Simulation summary

With r2SCAN+rVV10, we obtain for SbAlO3 (space group #8) (with the lattice vectors of SbGaO3) an average electron effective mass of 0.45 m₀.
Calculations on PbMoO4 (space group I41/amd) (on the lattice of BaMoO4) with r2SCAN-L yield an average electron effective mass of 1.01 m₀.
Calculations on In6AlP7 (space group #160) with DFT (r2SCAN) yield an average electron effective mass of 0.10 m₀.
Calculations on Be2ZnS2Se (space group Cmc21) with DFT (PBEsol) yield an average electron effective mass of 0.41 m₀.
Calculations on hexagonal SrNiO3 (space group P63/mmc) (at 3 GPa) with r2SCAN+rVV10 yield an average electron effective mass of 1.28 m₀.
With HSE06+D3, we obtain for C4H12Cl2PtS2 (space group #14) (under 0.5 GPa pressure) an average electron effective mass of 1.35 m₀.
Calculations on C8H4N2Se2 (space group #14) (with the lattice vectors of C8H4N2S2) with optPBE-vdW (remark: doubtful) yield an average electron effective mass of 6.45 m₀.
Calculations on CaGa4O7 (space group C2/c) (+1.5% uniaxial strain along [010]) with DFT (r2SCAN) yield an average electron effective mass of 0.36 m₀.
With hybrid DFT (HSE06), we obtain for Zn2HgS3 (space group #1) an average electron effective mass of 0.19 m₀.
Calculations on CdPbSSe (space group R3m) with DFT (PBEsol) yield an average electron effective mass of 0.21 m₀.
With DFT (PBEsol), we obtain for a sheet of C3NH5Cl (remark: doubtful: two programs disagree under PBEsol) an average electron effective mass of 6.45 m₀.
Calculations on Cd3Zn2Se3Te2 (space group #8) (-2.25% [100] uniaxial strain) with DFT (PBEsol) yield an average electron effective mass of 0.06 m₀.